{"formula": "zinc blende Si₀.₅Ge₀.₅", "sg": "F-43m, #216", "xc": "GGA-PBEsol", "density [g/cm³]": 3.941, "mean distance to the nearest neighbour [Å]": 2.398, "lattice constant a [Å]": 5.537, "mean distance from the Si site to its 4 nearest neighbours [Å]": 2.398}
{"formula": "Fe₇Pd", "sg": "Im-3m, #229", "xc": "DFT-LDA", "density [g/cm³]": 9.226, "mean distance to the nearest neighbour [Å]": 2.440, "lattice constant a [Å]": 5.636, "mean distance from the Pd site to its 8 nearest neighbours [Å]": 2.440}
{"formula": "spinel tricobalt tetrasulfide", "case": "+0.5% (001) biaxial strain", "xc": "GGA-PBE", "density [g/cm³]": 5.001, "mean distance to the nearest neighbour [Å]": 2.173, "shortest distance from S to its first shell of neighbours [Å]": 2.138, "longest distance from S to its first shell of neighbours [Å]": 2.266, "strain normal to the (001) plane [%]": -0.516, "lab value": "unstrained Co3S4 (linnaeite, Fd-3m): density 4.877 g/cm³ (298 K, X-ray cell volume)"}
{"formula": "magnesium", "sg": "C2/m, #12", "xc": "GGA-PBEsol", "density [g/cm³]": 1.790, "mean distance to the nearest neighbour [Å]": 3.149, "lattice constant a [Å]": 5.523, "lattice constant b [Å]": 3.149, "lattice constant c [Å]": 8.005, "β of the conventional cell [°]": 103.7, "lab value": "Mg (hcp, P63/mmc): density 1.738 g/cm³ (293 K)"}
{"formula": "Al3B5P8", "sg": "Pm", "xc": "PBE+D3(BJ)", "density [g/cm³]": 2.714, "mean distance to the nearest neighbour [Å]": 1.985, "lattice constant a [Å]": 5.796, "lattice constant b [Å]": 3.197, "lattice constant c [Å]": 12.64, "β of the conventional cell [°]": 91.60}
{"formula": "TiSTe", "sg": "P3m1, #156", "xc": "PBE+D3(BJ)", "density [g/cm³]": 5.255, "mean distance to the nearest neighbour [Å]": 2.568, "lattice constant a [Å]": 3.452, "lattice constant c [Å]": 25.42, "mean distance from the Ti site to its 6 nearest neighbours [Å]": 2.604}
{"formula": "face-centered cubic ruthenium", "xc": "GGA-PBEsol", "density [g/cm³]": 12.56, "mean distance to the nearest neighbour [Å]": 2.664, "lattice constant a [Å]": 3.767, "mean distance from the Ru site to its 12 nearest neighbours [Å]": 2.664, "lab value": "Ru (P63/mmc): density 12.45 g/cm³ (wrought metal)"}
{"formula": "TiZr₂VN₄", "sg": "P4mm, #99", "xc": "GGA-PBE", "density [g/cm³]": 6.420, "mean distance to the nearest neighbour [Å]": 2.106, "lattice constant a [Å]": 3.145, "lattice constant c [Å]": 8.818, "mean distance from the Ti site to its 6 nearest neighbours [Å]": 2.195}